Simulation summary

uncovered (110) face of tungsten, surface W atom (bonded to 10 W, and to N of the adsorbate; 0.2 Å above the adsorbate-free surface's top heavy atom; one of 3 alike) beside intact adsorbed Hf(NMe2)4, adsorbed at an areal density of 0.88/nm² by r2SCAN on r2SCAN+rVV10 geometries (remark: at best metastable, as a reacted form is lower) -> ground-state QTAIM charge of W 0.17 e, q_Bader(W) with the core hole (hole charge included) -0.44 e, difference between the highest and lowest initial-state W 4f7/2 shifts of like atoms 0.12 eV